Simulation summary

Within band alignment in G0W0 (on r2SCAN's bands), calcite-type MgCO3(10-14) is found to have an ionisation energy by G0W0 at the most stable face of 9.78 eV and an electron affinity by G0W0 at the most stable face of 0.62 eV. Co2CuTe (P4mm) was studied in r2SCAN meta-GGA, where its volume equals 17.0 Å³/atom.